First-principles data

rhombohedral KCd<sub>2</sub>Zn<sub>2</sub>As<sub>3</sub> (space group R-3m, No. 166), Se<sub>As</sub> defect (4-fold site), sublattice concentration 1/12 | DFT-HSE06 (remark: doubtful) | substitution energy: 0.1 eV